## (100)-oriented Cd3Hg2S5 surface (Imm2), 8.3 Å thick
HLE17 results
calculated smallest direct gap: 1.991 eV

## (110)-oriented chalcopyrite AlAs2Ga surface (I-42d), 14.0 Å thick
DFT-PBEsol results
surface energy: 0.8 J/m2

## CoPt (I41/amd)
DFT (r2SCAN) results
net moment: 1.2 μB/atom
experiment: CoPt (L1_0, P4/mmm): saturation moment per atom 0.95 μB (sample only partially ordered, neutron diffraction)

## IrNiO4 (I41md), (110) surface, 4.4 Å film
PBEsol+DMFT results
largest lasting moment of a d shell in the paramagnet: 0.536 μB
largest instantaneous moment of a d shell: 1.415 μB
mass enhancement of the quasiparticles: 1.319

## (100)-oriented SSb4Sc5 surface (I4/mmm), 8.1 Å thick
optB88-vdW results
density of states within about 0.2 eV of the Fermi level: 0.496 states/eV per atom

## delafossite AlCuO2 (R-3m), Bi_{Cu} defect, 1 in every 13 substituted
vdW-DF-cx results
net spin moment of the cell: 1.999 μB
largest spin moment on one atom: 0.537 μB

## Co8NbTa2Ti (Pmm2), neutral Ti_{Ta} defect (next to 12 Co, 2 Ta and 2 Ti), 24-atom host supercell
DFT (r2SCAN) results
remark: doubtful
mean outward shift of the defect site's first shell of neighbours: -0.008 Å
largest shift of a host atom: 0.018 Å

## Sn2S3Te (C2/m), sheet, 1 layer
HSE03 results
ionization energy: 6.3 eV

## Co4Cu (I4/m), (110) surface, 11.7 Å film
DFT-PBEsol results
density of states within about 0.2 eV of the Fermi level: 1.007 states/eV per atom
spin polarisation near the Fermi level: -66.87 %
largest spin moment on one atom: 1.939 μB

## Cu7Si (Fm-3m), Ga_{Si} defect, 1 in every 4 substituted
DFT-PBEsol results
density of states within about 0.4 eV of the Fermi level: 0.291 states/eV per atom

## (10-10)-oriented CoO surface (P63mc), 7.0 Å thick
PBEsol+DMFT results
remark: not the ground state
largest lasting moment of a d shell in the paramagnet: 2.765 μB
largest instantaneous moment of a d shell: 2.819 μB

## CoGa3Ni2 (P4/mmm)
r2SCAN+rVV10 results
remark: doubtful: it includes the strain energy of another functional's geometry
energy of formation: -0.3 eV/atom

## Sr2IrPt3Ga4 (C222)
DFT (r2SCAN) results
lattice constant a: 6.104 Å
lattice constant b: 6.110 Å
lattice constant c: 10.42 Å

## La3Al2I2 (P-1), Si substituting for Al (3-fold site), 1 in 8
DFT (LDA) results
remark: doubtful: it includes the strain energy of another functional's geometry
substitution energy: -0.8 eV

## Hf4TiZn5 (P4/mmm), (101) surface, 9.5 Å film
DFT-PBEsol results
work function: 4.1 eV

## IrSiTi (P-6m2)
vdW-DF-cx results
density of states within about 0.4 eV of the Fermi level: 0.670 states/eV per atom